With HISS+SOC, we obtain for the (0 1 0) surface of Sr2YTaO6 (P21/c) (8.8 Å thick film) a CBM depth below vacuum of 1.55 eV.

Calculations on the (10-11) surface of ilmenite-type MgGeO3 (R-3) (12.3 Å thick film) with PBEsol yield a CBM depth below vacuum of 3.47 eV.

Calculations on the (1 0 0) surface of BaRuIrGe2 (I-4m2) (8.5 Å thick film) with HISS yield a CBM depth below vacuum of 3.68 eV.

Calculations on the (11-20) surface of RbNaHg2Br6 (R-3) (14.2 Å film) with HSE12s+SOC (remark: doubtful: the cells may differ in a second way, such as a distortion that only some of them made, so their differences needn't come from the stated change) yield a CBM depth below vacuum of 4.01 eV.

With PBEsol, we obtain for the (11-20) surface of KCrSeTe (R3m) (5.9 Å thick film) a CBM depth below vacuum of 3.46 eV.

With HISS, we obtain for the (1 0 0) surface of Ca2CrN3 (P-1) (4.7 Å thick film) a CBM depth below vacuum of 1.32 eV.

Calculations on a free-standing 2D crystal of MgAl2Se4 with r²SCAN yield a CBM depth below vacuum of 3.30 eV.

With WC, we obtain for the (11-20) surface of LaNiSb (P63/mmc) (8.7 Å film) a CBM depth below vacuum of 3.49 eV.